According to r2SCAN meta-GGA, an In atom (bonded to 6 O; 2.69 Å from the defect) at interstitial H (charge +1; as a hydroxyl; nearest metals Ga at 2.3 Å, Ga at 2.6 Å, In at 2.7 Å, Zn at 3.2 Å and In at 3.2 Å) in amorphous In-Ga-Zn-O (In:Ga:Zn = 4:1:1) (remark: not checked against measurements; a learned potential made the glass; without the cell's charged background, about 0.2 eV higher per unit of positive charge; with the core hole its sign may differ) has an initial-state In 1s core-level binding energy shift relative to the In average in the defect-free film of -0.55 eV and a ΔEB(In 1s, initial state) with respect to the same site in the defect-free cell of 0.03 eV.
According to DD-r2SCAN, the S_O-Ba_Hf complex in monoclinic HfO2 (in its lowest form at each charge) (remark: not checked against measurements) has a relaxation volume ΔV_rel of the 0 charge state of 19.8 Å³, a formation energy sensitivity to equibiaxial tensile strain in the (001) plane for the defect with charge 0, ∂E_form/∂ε of -492 meV/% and a formation energy change per unit tensile strain under [100] uniaxial stress, defect charge 0 of -162 meV/%.
At the r2SCAN-D4/SMD//B3LYP-D4 level, HF2⁻ attack on a TiF3-OTi(OH)3 cluster representing TiO2 with Ti–O bond rupture in aqueous medium (3 further explicit waters, etchant at 1 mol/L, a path on which the metal first binds the new group) (remark: this method missed its lab check; includes the metal's uptake of water; the metal may hold too few waters; forms with a further bridge, which can be much lower, were left out) shows a free energy of the pre-reaction complex with respect to the isolated reactants at 25 °C of -52.4 kJ mol⁻¹, a Gibbs free energy of the first transition state (Ti-F bond formation and H transfer) relative to the separated reactants at 25 °C of -32.1 kJ mol⁻¹, a Gibbs free energy at 25 °C of intermediate Int1 (after the metal binds a new ligand other than water, before bond cleavage) referenced to the infinitely separated reactants of -82.8 kJ mol⁻¹, a free energy of the second transition state (Ti–F bond formation and hydrogen transfer) with respect to the isolated reactants at 25 °C of -46.7 kJ mol⁻¹ and a Gibbs free energy of the second intermediate (bond intact, new non-water ligand on the metal) relative to the separated reactants at 25 °C of -103.6 kJ mol⁻¹.
According to r2SCAN meta-GGA, a Zn atom (bonded to 4 O at 1.94 to 2.21 Å) in amorphous In-Ga-Zn-O (In:Ga:Zn = 5:1:3) (defect-free, quenched sample 6) (remark: such values missed their lab check; a learned potential made the glass; the sign means little, as η is near 1) has a ⁶⁷Zn quadrupole coupling C_Q (eQV_zz/h) of 26.2 MHz and a quadrupolar asymmetry of 0.94.
At the PBEsol on rescaled r2SCAN geometries level, a freestanding 0.42-nm-diameter nanowire oriented along the [001] direction of ZrSi2 [Cmcm, #63] (3 atoms per repeat, as ZrSi2, in a competing spin state with moments of up to 0.43 μB that sum to 0.45 μB) (remark: not checked against measurements; another spin state competes) shows an area-normalized axial ballistic conductance of the wire at 300 K of 1.18 ×10¹⁵ S/m².
According to r2SCAN + Landauer transport, Ag at the Σ3(112)[1-10] symmetric tilt GB in fcc Rh (substituting for Rh, 1.41 solute atoms per nm²) (remark: this method missed its lab check on pure metals' clean boundaries; may not be converged) has a solute-induced increase in specific grain boundary resistance of 0.022 fΩ m², an ASR (area-specific resistance) of 0.389 fΩ m², a mean reflection coefficient for electrons of 47.4 % and a G/A (Landauer) of 1.217 ×10¹⁵ S/m².
According to PBEsol on r2SCAN geometries, an interstitial Pt in OSG (SiCOH) (a quarter of bridging linkages CH2) (charge -1, Fermi level at mid-gap, mean over cells' lowest sites) (remark: not checked against measurements; the glass is a bond-switching model) has a heat of solution relative to bulk Pt of 4.25 eV and an E_sol vs. isolated Pt atom of -2.16 eV.
According to PBEsol on r2SCAN geometries, Pt diffusion via vacancies in TaN [P-62m, #189] (on Ta's site, paired with a vacancy of Ta) (remark: the same calculation in r2SCAN missed its lab check; may not be converged with the cell's size) has an activation energy of diffusion at a fixed vacancy concentration of 3.68 eV.
At the DD-r2SCAN level, the Mg_Al-C_O complex in sapphire (Al2O3) (in its lowest form at each charge) (remark: its two charges lie on unlike sites or axes; not checked against measurements) shows a charge-state transition level (1+/0) referenced to the VBM of 4.24 eV, a pressure dependence of the (+1/0) level above EV, d(ET − EV)/dP of 7 meV/GPa and a pressure coefficient of EC − ε(+1/0) of 43 meV/GPa.
At the LAK on r2SCAN geometries level, cubic SrTiO3 (Pm-3m) with Nb on 3.7% of the Ti sites (6.2×10²⁰ cm⁻³) (periodic array of neutral dopants, at the undoped r2SCAN lattice, no spin-orbit coupling) (remark: not checked against measurements; forms that distort the whole host were lower) shows an Ω_cell × rms electron–dopant matrix element Mkk′ for k and k′ 0.54 Å⁻¹ apart at 0.04 eV from the band edge of 30 eV Å³.
At the ωB97M-V/C-PCM//B3LYP-D4 level, the aqueous cleavage of the Si-N bond of SiF3-NHSiF3 (a cluster model of silicon nitride) by HF with H3O⁺ (3 further explicit waters, etchant at 1 mol/L, its parts already together, associative path) (remark: this method missed its lab check; the change with temperature is unreliable; rough, as its top isn't a saddle; ωB97M-V's Si-N barriers are far below those from measured etch rates) shows a log10 of the Eyring rate constant per bond (s⁻¹) at 80 °C and 1 M preassociated etchant of 3.8.
According to r2SCAN-D4/SMD//B3LYP-D4, the aqueous oxidation of the Si-C bond of Si(OH)F2-CH3 (a cluster model of a low-k organosilicate) by H2O2 (3 further explicit waters, etchant at 1 mol/L, multistep oxidation) (remark: this method missed its lab check; the change with temperature is unreliable) has a lg(k/s⁻¹) per bond from Eyring theory at 80 °C and c(etchant) = 1 mol/L of -1.7.
At the r2SCAN meta-GGA level, an O atom (bonded to 3 Ga; 3.14 Å from the defect) at interstitial H (charge -1; as a hydroxyl; nearest metals Ga at 2.3 Å, Ga at 2.6 Å, Ga at 2.7 Å, Zn at 3.0 Å and Ga at 3.2 Å) in a-Ga-Zn-O (cation ratio Ga:Zn = 5:1) (remark: not checked against measurements; a learned potential made the glass; metals trap two of the electrons; includes a lasting rearrangement of the glass; without the cell's charged background, about 0.2 eV higher per unit of positive charge; with the core hole its sign may differ) shows an initial-state O 1s core-level binding energy shift relative to the O average in the defect-free film of -0.02 eV and a ΔEB(O 1s, initial state) with respect to the same site in the defect-free cell of -0.30 eV.
At the RPBE//rev-vdW-DF2 level, the surface reaction CH3N(CH3)CH2CH2NCH2_ads → CH3N(CH3)CH2CH2N_ads + CH2_ads at the Co/Si-terminated (110) surface of CoSi2 shows an activation energy (Ea) relative to the adsorbed reactant state of 0.91 eV and a transition-state energy relative to the gas-phase reactant of -0.11 eV.
According to r2SCAN meta-GGA, w-GaN:Lu with Lu at 33.3% of cation sites ((0001) film at -2% biaxial strain, one quasi-random Ga32Lu16N48 cell, lowest unconstrained path found for polarization reversal in 48 formula units) (remark: not checked against measurements) has an energy barrier for polarization reversal of 70.4 meV per formula unit.
At the r2SCAN meta-GGA level, an O atom (bonded to 4 Zn; 3.11 Å from the defect) at an O vacancy with one H 3.7 Å away (charge -1; as H on metal; the missing O was bonded to 2 Ga and 1 Zn; the metals nearest to the vacant site are Zn at 1.4 Å, In at 1.9 Å, Zn at 2.3 Å, Ga at 3.0 Å and Zn at 3.3 Å) in amorphous In-Ga-Zn-O (In:Ga:Zn = 1:1:2) (remark: not checked against measurements; a learned potential made the glass; metals trap two of the electrons, and in HSE06 such forms are almost never as stable as charge +1; without the cell's charged background, about 0.2 eV higher per unit of positive charge; with the core hole its sign may differ) shows an initial-state O 1s core-level binding energy shift relative to the O average in the defect-free film of -0.04 eV and a ΔEB(O 1s, initial state) with respect to the same site in the defect-free cell of 0.19 eV.
According to r2SCAN+rVV10, a free-standing (011) film of 8 cation layers cut from polar orthorhombic (Pca21) ZrO2 (polar axis c, at -1.5% biaxial strain, bare) (remark: not checked against measurements; it may have no barrier to the lower form; only metastable; the k-mesh can miss a band edge) has an ionization energy (IE) of the surface toward which the polarization points of 4.54 eV, an ionization energy of the negative polar surface of 6.32 eV, a χ (P⁺ surface) of 1.84 eV, an electron affinity of the negative polar surface of 3.61 eV and a theoretical band gap (counting any surface states) of 2.7 eV.
At the r2SCAN meta-GGA level, an O atom (bonded to 2 In, 1 Ga and 1 Zn at 1.91 to 2.26 Å) in amorphous In-Ga-Zn-O (In:Ga:Zn = 2:3:1) (defect-free, quenched sample 5) (remark: such values missed their lab check; a learned potential made the glass) shows a C_Q (e²qQ/h) of ¹⁷O of -2.61 MHz and a quadrupolar asymmetry of 0.59.
According to RPBE on PBEsol geometries, substitutional Pd (Ta site) at the mixed-character 1/2⟨111⟩ dislocation with 71° between line and Burgers vector in Ta [Im-3m, #229] (Burgers vector 1/2⟨111⟩, line along ⟨111⟩, glide plane (110), one defect per 8.5 Å of line) (remark: the same calculation in r2SCAN missed its lab check) has a binding energy to the dislocation (positive = attractive) of 0.36 eV.
At the HSE06-D3(BJ) on r2SCAN+rVV10 geometries level, a single Se atom on free-standing nanoporous graphene (one hexagon of six C atoms removed, 6 pore-edge atoms substituted by O) (remark: r2SCAN+rVV10 missed the one such barrier measured; the atom probably desorbs more easily than it passes; assumes that the spin changes freely; partly strain, at r2SCAN+rVV10's lattice constant) shows an Ea for sheet penetration from the landing site of 1.34 eV.
At the HSE06 hybrid DFT level, the Y_Al-Ca_Al complex in 2H-AlN (charge +1, spin 1, about Cs symmetry, nucleus: Al with 4 N at 1.85 to 1.95 Å, 1.95 Å from the atom with the most spin, mean of 2 alike) (remark: the isotropic part lacks core polarization) shows an aluminum-27 A-tensor principal value closest to zero of -9.61 MHz, an intermediate-magnitude principal value of the ²⁷Al hyperfine tensor of -10.8 MHz and an aluminum-27 A-tensor principal value with the largest magnitude of -11.2 MHz.
According to r2SCAN meta-GGA, a freestanding 1.2-nm-diameter nanowire oriented along the [110] direction of RhAl [Pm-3m, #221] (36 atoms per repeat, as Al18Rh18) (remark: magnetic here, unlike the bulk, perhaps spuriously; another spin state competes) has a DOS at EF of 0.471 states/(eV atom).
At the HSE06 on r2SCAN geometries level, an O atom (bonded to 1 In and 2 Ga; 3.09 Å from the defect) at an O vacancy holding one H (charge +1; as H on metal; the missing O was bonded to 2 Ga and 1 Zn; nearest metals Ga at 1.7 Å, Zn at 2.1 Å, Ga at 2.8 Å, Zn at 2.9 Å and In at 3.4 Å) in amorphous In-Ga-Zn-O (In:Ga:Zn = 2:1:2) (remark: such values missed their lab check; a learned potential made the glass; includes a lasting rearrangement of the glass) shows a C_Q (e²qQ/h) of ¹⁷O of 5.63 MHz.
At the RPBE//rev-vdW-DF2 level, the decomposition of *HCOOH to *HCO and *OH on CH2CHCH2-modified Ir(111) (CH2CHCH2 coverage 2.9 nm⁻²) (1.03 nm² cell) (remark: not checked against measurements) shows a reaction energy with each species adsorbed separately of 0.41 eV.
According to rev-vdW-DF2, TaCl5 on CH3-covered, Si-terminated TaSi2(10-12) (CH3 coverage 6.5 nm⁻²) (1.53 nm² cell) (remark: the surface itself rearranges) has a longest Ta–Cl bond in the adsorbed species of 2.36 angstrom.
At the r2SCAN+rVV10 level, a shorted MIM capacitor with a wurtzite Al0.67Sc0.33N(0001) dielectric and W(110) electrodes (8 cation planes thick, ordered alloy with zigzag chains of the rarer cation, bcc W strained to fit the film, abrupt single-domain model, with 2/3 N added for each outermost cation at its top interface, polarized toward the top interface) (remark: not checked against measurements) shows an n-type Schottky barrier shift at the top interface with respect to the stoichiometric case of 0.53 eV.
At the rev-vdW-DF2 level, the surface reaction SiH2I2(ads) → SiH2I(ads) + I(ads) on Co/Si-terminated CoSi(100) initially covered with 8.5 Cl adatoms per nm² (1.17 nm² cell) (remark: not checked against measurements; the surface itself rearranges; it may split as it lands; the layer rearranges into a higher form than its reference, and a lower one may exist) shows a reaction energy with each species adsorbed separately of 1.18 eV.
According to DFT (PBEsol), Nb_4/β-Mo2N(001) (bare surface) (lowest form found, unreacted with the surface) (remark: the same calculation in r2SCAN+rVV10 missed its lab check; rests on an intact structure that is metastable against reacting with the surface) has an adatom detachment energy (one atom, final state an isolated adatom) of 1.55 eV and an E_2 + E_2 − EN (adsorbed clusters, N the total number of atoms) of 1.75 eV.
At the PBEsol ΔSCF on r2SCAN geometries level, an O atom (bonded to 3 Zr at 2.07 to 2.23 Å; 0.6 Å from the defect's centre; 4.5 Å into the amorphous ZrO2 from the electrode's outer plane) at an O vacancy (3.9 Å into the amorphous ZrO2 from the electrode's outer plane) in a stack of TiN(001)/a-ZrO2/TiN(001) (+5.2 O/nm²) (remark: atoms' shifts narrowly missed their lab check; one small model of the interface; includes a wider rearrangement of the stack; atoms move off their sites; the defect has rebonded away from its first site; the shift's zero is unsure by a few tenths of an eV) shows a ΔEB(O 1s) relative to the mean EB 3 to 5.5 Å from the metal in amorphous ZrO2 without the defect of 0.30 eV, a frozen-orbital (initial-state) contribution to the O 1s BE shift relative to the mean line of defect-free amorphous ZrO2 at 3–5.5 Å from the metal of 0.27 eV and a core-hole screening contribution to the O 1s binding energy shift, referenced to the average over sites 3–5.5 Å from the metal in defect-free a-ZrO2 of 0.03 eV.
At the LAK on r2SCAN geometries level, an H atom (neighbours Ga at 1.71 Å (which has 4 O), In at 1.80 Å (4 O); nearest O at 2.25 and 2.37 Å) at interstitial H (charge -1; as H on metal; nearest metals Ga at 1.7 Å, In at 1.8 Å, Ga at 2.3 Å, In at 2.8 Å and Ga at 3.6 Å) in a-In-Ga-O (cation ratio In:Ga = 1:5) (remark: such values missed their lab check, which had only other elements; a learned potential made the glass; usually not the lowest form at this charge) shows a ²H quadrupole coupling C_Q (eQV_zz/h) of 0.075 MHz and a quadrupolar asymmetry of 0.27.
At the transition-state theory on HSE06-D3(BJ)//r2SCAN+rVV10 with a ωB97M-V cluster correction level, the reaction GeCl4(g) → GeCl3* + Cl* (dissociative adsorption; GeCl3 goes to the Sn atom and Cl to the Ge atom) at neighbouring atoms of two dimers in one row (bare Ge and bare Sn) on otherwise hydrogen-terminated Ge(001) 2x1 surface (2.56 nm² cell) (remark: r2SCAN+rVV10 missed its lab check on barriers; a lower path may exist) shows a log10 of the reaction rate per free site in s⁻¹ from the gas at 1 Torr and 300 °C of 2.1, a log10 of the reaction rate per free site in s⁻¹ from the gas at 1 Torr and 400 °C of 2.1, a log10 of the reaction rate per free site in s⁻¹ from the gas at 1 Torr and 500 °C of 2.1, a log10 of the rate constant in s⁻¹ from the adsorbed state at 300 °C of 8.2, a log10 of the rate constant in s⁻¹ from the adsorbed state at 400 °C of 8.8 and a log10 of the rate constant in s⁻¹ from the adsorbed state at 500 °C of 9.3.
According to DD-PBE0 on HSE06 geometries, Au on Si's site next to Ge on Si's site in diamond cubic Si [Fd-3m] (charge 0, spin 3/2, about C3v symmetry, nucleus: Si with 3 Si at 2.34 Å and 1 Au at 2.42 Å, 2.42 Å from the atom with the most spin, mean of 3 alike) (remark: the ground state is unsure; the isotropic part lacks core polarization) has an isotropic hyperfine constant a(²⁹Si) of -29.3 MHz and an anisotropic ²⁹Si hyperfine constant b (A∥ = a + 2b) of -10.3 MHz.